First-principles data

Within r²SCAN, ScAu$_3$ in Pmmn is found to have an Au–Au nearest-neighbor distance of 2.88 angstrom and a first-neighbor distance r(Sc–Au) of 2.88 angstrom. Within r²SCAN+rVV10, Rb$_5$SiAs$_3$ in Pnma is found to have a ⟨V$_{Bader}$⟩(Rb) of 29.4 Å^3, a ⟨V$_{Bader}$⟩(Si) of 17.8 Å^3 and a ⟨V$_{Bader}$⟩(As) of 46.4 Å^3. BaZr$_3$N$_4$ in P6$_3$/mmc was studied in r²SCAN, where its elastic tensor component C$_{11}$ equals 380 GPa, its elastic tensor component C$_{12}$ equals 105 GPa, its elastic tensor component C$_{13}$ equals 99.0 GPa, its elastic tensor component C$_{33}$ equals 348 GPa and its elastic tensor component C$_{44}$ equals 109 GPa. Within r²SCAN+U, CsCr(PO4)2 in P-3 is found to have a site-projected magnetic moment of Cr of 1.57 μB. Within r²SCAN+U shifted to the HSE06 gap, FeZr$_3$F$_{15}$ in R$\bar{3}$c is found to have a zero-frequency electronic refractive index of 1.60, an electronic part of the relative permittivity (ε$_{el}$) of 2.57, a RI at 589 nm of 1.62, a birefringence in the long-wavelength limit of 0.006, a birefringence Δn at 589 nm of 0.006 and an Abbe value of 59. Rb3Co(CN)6 in P21/c was studied in r²SCAN, where its compression modulus equals 18 GPa. Within r²SCAN, Ti5Sn in Cmmm is found to have a net magnetic moment μ of 0.00 μB/atom. Ir-193 Moessbauer spectrometry of In$_{12}$Ga$_4$Ir$_2$O$_{15}$ in Pnn2 was studied in r²SCAN, where its δ(Ir) relative to metallic Ir equals -0.70 mm/s. RbCH$_4$ in Pnma was studied in HSE06, where its calculated band gap equals 0.00 eV. Within r²SCAN+rVV10, ordered SnSe$_{0.5}$S$_{1.5}$ in Pm is found to have an elastic tensor component C$_{11}$ of 27.5 GPa, an elastic tensor component C$_{12}$ of 11.4 GPa, an elastic tensor component C$_{13}$ of 11.6 GPa, an elastic tensor component C$_{22}$ of 128 GPa, an elastic tensor component C$_{23}$ of 34.4 GPa and an elastic tensor component C$_{33}$ of 128 GPa. Sr$_2$Zn$_2$Ge in C2/m was studied in r²SCAN, where its Re ε$_r$ at 633 nm wavelength equals 0.12 and its imaginary part of the dielectric constant at a wavelength of 633 nm equals 14. Within r²SCAN+rVV10, Cs$_3$U$_2$NpS$_9$ in P$\bar{3}$m1 is found to have a net magnetic moment μ of 0.07 μB/atom. Zr$_2$Pd$_9$Cu in P4/mmm was studied in r²SCAN, where its elastic tensor component C$_{11}$ equals 231 GPa, its elastic tensor component C$_{12}$ equals 152 GPa, its elastic tensor component C$_{13}$ equals 150 GPa, its elastic tensor component C$_{33}$ equals 225 GPa, its elastic tensor component C$_{44}$ equals 95.9 GPa and its elastic tensor component C$_{66}$ equals 89.8 GPa. Within r²SCAN, Dy$_3$CuGeS$_7$ in P6$_3$ is found to have a modulus of rigidity (G) of 33.6 GPa, an E of 86.5 GPa, a Poisson ratio of 0.29, a theoretical density of 5.78 g/cc, a bulk modulus of elasticity of 64.5 GPa and an elastic anisotropy index Aᵁ of 1.5. In the lab, it shows a density of 5.839 g/cm³ (hexagonal, calculated from X-ray cell). alpha-Li2ZnGeS4 was studied in r²SCAN shifted to the HSE06 gap, where its n$_a$(589 nm) equals 2.24, its index of refraction for b-polarized light (589 nm) equals 2.21 and its real part of the refractive index for E ∥ c at 589 nm equals 2.24. Within r²SCAN, Sr2Ag6Sn in P-3m1 is found to have a reflectance (λ = 450 nm) of 66 %, a reflectance (λ = 550 nm) of 70 %, a reflectance (λ = 633 nm) of 70 % and a reflectance (λ = 650 nm) of 69 %.